Simulation summary

When interstitial O in L12 HfAl3 (Pm-3m) is calculated with r²SCAN, the binding energy E_b of one inserted O atom is 3.12 eV, the lattice volume expansion due to a single oxygen interstitial is 10.6 Å³ and the net spin moment change of the simulation cell after inserting one oxygen atom is 0.00 μB.
When Mn2NiPtSb2 (R3m, #160) is calculated with r²SCAN, the volume is 18.6 Å³ per atom.
When ordered In0.5Al0.5N (P3m1, #156) is calculated with HSE06, the computed minimum vertical gap between the valence and conduction bands is 2.09 eV and the computed E_g (with SOC) is 2.08 eV. Experimentally, In0.5Al0.5N (alloy, wurtzite, P63mc) has an optical gap of 2.56 eV (film, sputtered on sapphire, degenerate n-type 10^20-10^21 cm-3, Burstein-Moss shifted).
We ran r²SCAN on the (31-1) surface of Hf2Zr2N3 (C2/m) and found that its non-dissociative H2O adsorption energy with the r2SCAN functional is -0.75 eV.
When the (011) face of K4SnSe4 (Pnma, #62) is calculated with r²SCAN+rVV10, the ionization energy is 4.19 eV.
We ran r²SCAN+rVV10 on Ta3O6N (Cm) and found that its formation energy is -2.83 eV per atom.
When Ba15Zr12Ti4SnO48 (R3m, #160) is calculated with r²SCANh, the magnetization M is 0.00 μB/atom.
When high quartz (silicon dioxide) (temperature: 300) is calculated with PET-OMAD, anharmonic (SCPH), static frequency at 300 K, on a structure that the potential relaxed and DFT didn't, the static ω(Γ) of the lowest optical branch at T = 300 K (SCPH, MLIP) is -47 cm^-1.
We ran r²SCAN+rVV10 on calcite-type indium orthoborate and found that its crystal density is 5.54 g cm⁻³, its formation energy ΔE_cp relative to the most competing phases is -95 meV atom⁻¹ and its cohesion energy is 5.81 eV per atom.
We ran r²SCAN on SrZn2As2 (Pnma, #62) and found that its crystal density is 5.57 g cm⁻³, its formation energy ΔE_cp relative to the most competing phases is 29 meV atom⁻¹ and its cohesion energy is 2.87 eV per atom.
When SrI2 (strontium iodide) (Pbca, #61) is calculated with r²SCAN, the formation energy is -1.95 eV per atom. When it is measured, the formation enthalpy is -561.49 kJ/mol, or -1.9398 eV/atom (single crystal, 298.15 K, solution calorimetry).
When Cu2BeSiSe4 (I-4, #82) is calculated with DD-r²SCANH with spin-orbit coupling, the DD-r²SCANH direct–fundamental gap difference E_g,dir − E_g is 0.00 eV.